First-principles data

Formula, Symmetry, Case, Functional, Remark, Result
AuPd, "Pmma, #51", (100) facet, DFT-r2SCAN, -, E_surf 1.18 J/m²
CuTi5, "Cmmm, #65", (131) facet, DFT-r2SCAN, "on (131), next to Ti", "kinetic barrier to dissociative adsorption of CH4 gas with the r2SCAN meta-GGA 0.193 eV; r2SCAN TS energy for CH4 dissociation relative to the gas-phase molecule and clean surface 0.19 eV; E_ads(dissociated CH4, adjacent fragments, r2SCAN) -1.50 eV"
La5Si3, P63/mcm, -, DFT (LDA), -, ΔEf -0.52 eV atom⁻¹
ZnCu2SiTe2Se2, "C2, #5", (111) facet, "HSE06, as a correction to r2SCAN+rVV10", from the mean of two faces 0.5 eV apart, HSE06 ionization potential 5.94 eV; depth of the HSE06 conduction band minimum below the vacuum level 4.38 eV